Computed values

At the r²SCAN level, an In atom (neighbours O at 2.10, 2.10, 2.13, 2.18 and 2.21 Å; nearest metal Ga at 2.91 Å; 4.75 Å from the defect) at an O vacancy (charge +1; the missing O was bonded to 2 In and 1 Ga; nearest metals In at 2.0 Å, Ga at 2.0 Å, In at 2.7 Å, Ga at 2.9 Å and Zn at 3.3 Å) in amorphous InGaZnO4 of low density (5.53 g/cm³) (remark: not checked against measurements; a learned potential made the glass; this method's Ga and In couplings were 30 to 70% too small in two measured radicals; the isotropic part lacks core polarization; this form is never the stable one in HSE06) shows an isotropic hyperfine parameter a for In-115 of 90.1 MHz, a ¹¹⁵In hyperfine coupling tensor principal component (smallest in magnitude) of 86.9 MHz, a principal hyperfine parameter Aii of ¹¹⁵In (second largest in magnitude) of 87.2 MHz and a ¹¹⁵In hyperfine interaction along the principal axis of strongest coupling of 96.3 MHz. According to LAK on r2SCAN geometries, an In atom (neighbours O at 2.07, 2.12, 2.20, 2.25, 2.39 and 2.57 Å; nearest metal Zn at 3.11 Å; 3.91 Å from the defect) at an O vacancy holding two H (charge +1; as two H on metals; the missing O was bonded to 2 In and 2 Zn; nearest metals Zn at 2.0 Å, In at 2.0 Å, Zn at 2.2 Å, In at 2.9 Å and Ga at 3.0 Å) in amorphous In-Ga-Zn oxide (In:Ga:Zn = 1:1:4) (remark: a learned potential made the glass; the structure isn't a minimum in HSE06; the isotropic part lacks core polarization; this form is never the stable one in HSE06) has an isotropic hyperfine parameter a for In-115 of -42.2 MHz, a ¹¹⁵In hyperfine coupling tensor principal component (smallest in magnitude) of -40.9 MHz, a principal hyperfine parameter Aii of ¹¹⁵In (second largest in magnitude) of -42.4 MHz and a ¹¹⁵In hyperfine interaction along the principal axis of strongest coupling of -43.3 MHz. According to LAK on r2SCAN geometries, an In atom (neighbours O at 2.08, 2.14, 2.15, 2.15 and 2.27 Å; nearest metal Zn at 3.05 Å; 4.98 Å from the defect) at an O vacancy (charge +1; the missing O was bonded to 1 In and 2 Zn; nearest metals Zn at 1.9 Å, In at 2.0 Å, Zn at 2.9 Å, Zn at 3.3 Å and Zn at 3.4 Å) in a-InZnO (In:Zn = 1:2) (remark: not checked against measurements; a learned potential made the glass; it may ionize in a larger cell; the isotropic part lacks core polarization; this form is never the stable one in HSE06) has an isotropic hyperfine parameter a for In-115 of 44.3 MHz, a ¹¹⁵In hyperfine coupling tensor principal component (smallest in magnitude) of 43.1 MHz, a principal hyperfine parameter Aii of ¹¹⁵In (second largest in magnitude) of 43.2 MHz and a ¹¹⁵In hyperfine interaction along the principal axis of strongest coupling of 46.5 MHz. According to r²SCAN, an In atom (neighbours O at 2.08, 2.09, 2.13, 2.14, 2.33 and 2.64 Å; nearest metal Ga at 3.02 Å; 4.97 Å from the defect) at an O vacancy (charge +1; the missing O was bonded to 1 In and 2 Zn; nearest metals Zn at 1.6 Å, In at 2.0 Å, Zn at 2.5 Å, Zn at 3.3 Å and Zn at 3.4 Å) in amorphous 2:1:3 indium-gallium-zinc oxide (remark: not checked against measurements; a learned potential made the glass; the structure isn't a minimum in HSE06; it may ionize in a larger cell; this method's Ga and In couplings were 30 to 70% too small in two measured radicals; the isotropic part lacks core polarization; this form is never the stable one in HSE06) has an isotropic hyperfine parameter a for In-115 of 92.4 MHz, a ¹¹⁵In hyperfine coupling tensor principal component (smallest in magnitude) of 90.1 MHz, a principal hyperfine parameter Aii of ¹¹⁵In (second largest in magnitude) of 90.6 MHz and a ¹¹⁵In hyperfine interaction along the principal axis of strongest coupling of 96.5 MHz.